First-principles data

Ti2CSi MAX phase, neutral native C interstitial (C_{i}), 32-atom cell by r2SCAN+D3(BJ)-ATM => density of states N(E) averaged over approximately E_F ± 0.4 eV 0.335 states/eV per atom
Fe3Mn2 (space group C2/m, monoclinic) by DFT (LDA) (remark: doubtful: it includes the strain energy of another functional's geometry) => E_f 0.1 eV atom⁻¹
Ca3Ni2Ga4 (space group C2/m) by PET-OMat-S (machine-learned potential) => K_0 54 GPa
CaCuSb (space group P63/mmc), (11-20) surface, 6.6 Å film by DFT-r2SCAN => conduction band minimum below the vacuum level 3.6 eV
HgZn3Te4 (space group Pmm2), neutral Te interstitial, 32-atom cell by DFT-PBEsol => calculated widest DOS gap near the Fermi level E_F 0.550 eV, calculated gap between the highest occupied and lowest unoccupied levels 0.550 eV
Mn2YGeSi(100) surface (space group I4mm, tetragonal), 7.7 Å film by DFT-HSE06 => density of states N(E) averaged over approximately E_F ± 0.2 eV 0.375 states/eV per atom, degree of spin polarisation around E_F 16.42 %, maximum local spin moment 3.838 μB
ZnBe2Te3 (space group Cc, monoclinic), neutral antisite Zn on the Be sublattice (ZnBe) (site 1 of 2), 36-atom cell, from the pure elements by r2SCAN+D4 (remark: doubtful: it includes the strain energy of another functional's geometry) => ΔE_f -0.1 eV
kesterite copper zinc germanium sulfide, Ru at the Zn position (RuZn), 1 in 4 by DFT-HSE06 (remark: doubtful: it includes the strain energy of another functional's geometry) => substitution energy 2.6 eV
ordered ZnS0.5Te0.5 (space group Cm, monoclinic), neutral vacant S site (VS) (site 1 of 3), 36-atom cell, from the pure elements by PET-MAD-S 1.6 (machine-learned potential) => ΔE_f 3.9 eV
Au2Ba(110) surface (space group I41/amd, tetragonal), 6.3 Å film by DFT-PBEsol => surface energy per unit area 0.5 J/m²
Pt7Mg (space group Fm-3m, cubic), Ag at the Pt position (AgPt) (next to 12 Pt), 1 in 28 by DFT-PBEsol => density of states N(E) averaged over approximately E_F ± 0.4 eV 0.996 states/eV per atom
U4Re7Si6 (space group Im-3m) by PBEsol+SOC => density of states N(E) averaged over approximately E_F ± 0.4 eV 0.905 states/eV per atom
PdRhScMg(110) surface (space group F-43m, cubic), 6.7 Å film by HISS (remark: doubtful: it includes the strain energy of another functional's geometry) => surface energy per unit area 1.5 J/m²
VZnScO4 (space group Imma, orthorhombic), F at the O position (F_{O}) (next to 2 Sc, 1 V and 1 Zn), 1 in 16 by BEEF-vdW (remark: doubtful: the cells may differ in a second way, such as a distortion that only some of them made, so their differences needn't come from the stated change) => density of states N(E) averaged over approximately E_F ± 0.4 eV 0.261 states/eV per atom
NiPtPd2S8 (space group C2/m, monoclinic) by HSE06+D3 => formation energy referenced to the R-3m phases of Pt3NiS8 and Pd3NiS8 0.504 meV/atom
Ni6Pd2CoFe3 (space group Pm, monoclinic) by DFT (LDA) => density of states N(E) averaged over approximately E_F ± 0.4 eV 0.967 states/eV per atom, degree of spin polarisation around E_F -56.76 %, maximum local spin moment 2.846 μB
GaCo2Ge2(0001) surface (space group P-3m1, trigonal), 9.4 Å film by rMS-RPBEl => density of states N(E) averaged over approximately E_F ± 0.2 eV 0.553 states/eV per atom
BiKSSe (space group R3m, rhombohedral) by DFT-r2SCAN => E_f -0.9 eV atom⁻¹
VMn15B16 (space group P1, triclinic) by DFT-r2SCAN => lattice parameter along the a axis 5.913 angstrom, b lattice parameter 5.933 angstrom, unit-cell edge length c 7.971 angstrom
V2Ti2HfN5(110) surface (space group I4/mmm, tetragonal), 4.2 Å film by DFT-HSE06 (remark: doubtful: it includes the strain energy of another functional's geometry) => surface energy per unit area 1.2 J/m²
Cs2In2As2O (space group C2/m), (010) surface, 6.5 Å film by DFT-HSE06 => conduction band minimum below the vacuum level 2.7 eV
AlGaIn4N6 (space group R3, rhombohedral), neutral vacant N site (VN) (next to 1 Ga and 3 In), 24-atom cell, from the pure elements by r2SCAN+D3(BJ) => ΔE_f 2.1 eV
Mg5La2Si3 (space group P4mm, tetragonal) by DFT-r2SCAN => lattice parameter along the a axis 4.370 angstrom, unit-cell edge length c 11.90 angstrom, density 3.533 g/cm³, average distance from each atom to its closest neighbor 2.750 angstrom, average distance between La and its 12 nearest neighbours 3.406 angstrom
TiHf2Se6 (space group P-31m, trigonal) by rVV10 => volume 25 Å³/atom
ordered In0.5Al0.5As0.25Sb0.75(010) surface (space group P1, triclinic), 8.8 Å film by HSE12s => calculated energy band gap 1.3 eV
Mo6W3Nb(100) surface (space group P21/m, monoclinic), 14.9 Å film by r2SCAN+SOC => electron work function 3.5 eV
Sc2VAlO6 (space group R3) by PBEsol+DMFT => highest long-lived on-site d-electron moment in the paramagnetic (PM) phase 1.926 μB, maximum equal-time d-shell moment 2.139 μB
Al6AgSr (space group P4/mmm, tetragonal), Zn at the Ag position (ZnAg), 1 in 4 by DFT-PBEsol => substitution energy 0.4 eV
MoKPO5Cl (space group P4/nmm, tetragonal), Si at the P position (SiP), 1 in 4 by HISS (remark: doubtful) => calculated widest DOS gap near the Fermi level E_F 2.700 eV
AgPd2Ti2 (space group P4/mbm, tetragonal) by r2SCAN+D3(BJ)-ATM => volume 16 Å³/atom
TiTaZnC (space group R3m), (11-20) surface, 9.2 Å film by DFT-r2SCAN => average distance from each atom to its closest neighbor 2.175 angstrom, geometric slab thickness excluding atomic radii 7.747 angstrom, minimum interatomic distance 2.009 angstrom
AlHf3N (space group Cmcm, orthorhombic) by DFT-r2SCAN => density of states N(E) averaged over approximately E_F ± 0.4 eV 0.462 states/eV per atom